compound, space group, functional, result
tetragonal Fr1 Nb1 S4 Tl2, I-42m, r2SCAN with spin–orbit coupling, SOC-corrected r2SCAN band gap 2.58 eV
tetragonal Pt2 Sr1 Zn2, I4/mmm, r²SCAN, B0 99 GPa
MnAuI6, C2/m, r2SCAN+U+rVV10, heat of formation -0.25 eV atom⁻¹
tetragonal Ge2 Li1 Pt1 Y1, I-4m2, r²SCAN, n(Y 4d) per atom summed over filled states 2.1; normalized first moment of the occupied Y 4d projected density of states about EF -2.32 eV; n(Pt 5d) per atom summed over filled states 9.0; normalized first moment of the occupied Pt 5d projected density of states about EF -3.59 eV; n(Ge 4s) per atom summed over filled states 1.4; normalized first moment of the occupied Ge 4s projected density of states about EF -8.99 eV
monoclinic B5 Cd1 O10 Rb3, P21/c, HSE, computed direct band gap 5.55 eV; computed band gap with SOC 5.49 eV
monoclinic S6 Sb2 Tl3 Y1, C2/m, r2SCAN+rVV10, electron effective mass along [10−1] 0.14 m₀; effective mass mn* for electrons 7° away from [101] 0.35 m₀; me* along b 0.37 m₀
Tl4VBr7, C2/m, r2SCAN+U+rVV10 shifted to the HSE06 gap, "refractive index n along [010] at λ = 589 nm 2.24; n (λ = 589 nm, E at 32° to a) 2.26; refractive index at 47° from [001] at a wavelength of 589 nm 2.39"
tetragonal Co1 F6 Li1 Tl1, P42nm, r2SCAN+U shifted to the HSE06 gap, computed offset of the absorption onset above the band gap 0.55 eV; direct-transition absorption onset at α = 10 × 10⁴ cm⁻¹ 4.70 eV; direct contribution to the absorption coefficient at 589 nm 0.00 per μm; ideal solar conversion efficiency of a 0.5 micron thick PV cell without phonon-assisted absorption 4.4 %
triclinic B9 Hg1 Rb2 Se9, P-1, r²SCAN, elastic tensor component C44 5.1 GPa; elastic tensor component C55 9.5 GPa; elastic tensor component C66 5.2 GPa; elastic tensor component C14 2.7 GPa; elastic tensor component C15 -0.9 GPa; elastic tensor component C16 1.0 GPa
Ba5Y8Ni4O21, I4/m, r2SCAN+U, energy above hull (E_hull) 0.0 meV per atom; density 6.11 g/cm^3
triclinic Cr3 O8 Sr2, P-1, r2SCAN+U, m*_DOS (electrons) 2.9 m₀; Nc at 300 K 1.3e+20 cm⁻³; ΔE to next CB (same spin) 0.30 eV; ΔE from CBM to opposite-spin CBM 1.86 eV; hole effective mass 3.1 m₀; mdh* 3.4 m₀
orthorhombic Co1 Nb1 Te5, Cmcm, r2SCAN+rVV10, density of states at the Fermi level 0.41 per eV per atom
trigonal ordered CsScTe0.5Se1.5, P3m1, r2SCAN+rVV10 shifted to the HSE06 gap, refractive index extrapolated to infinite wavelength 2.50; electronic contribution to the dielectric constant 6.27; refractive index at 589 nm 2.85; long-wavelength refractive-index anisotropy 0.144; double refraction for 589 nm light 0.361; direct-transition absorption onset at α = 1 × 10⁴ cm⁻¹ 2.32 eV
TiTaS4, C2/m, r2SCAN+rVV10, ρλ along the worst axis 150 ×10⁻¹⁶ Ω m²
monoclinic Li2 Mn3 O8 Rh1, C2/m, r2SCAN+U, electric field gradient Vzz at Li -0.064 ×10²¹ V/m²; electric field gradient asymmetry η at the lithium nucleus 0.10; absolute value of eQV_zz/h at the lithium nucleus 0.062 MHz; frequency of the uppermost Li NQR line 0.031 MHz; electric field gradient Vzz at Rh 3.02 ×10²¹ V/m²; electric field gradient asymmetry η at the rhodium nucleus 0.37
Sr2RhGe, R3m, r2SCAN+rVV10, rigidity modulus 9.6 GPa; elastic modulus 26.0 GPa; lateral contraction ratio ν 0.36; density 4.49 g/cm^3; inverse volume compressibility 27.3 GPa; universal anisotropy 4.4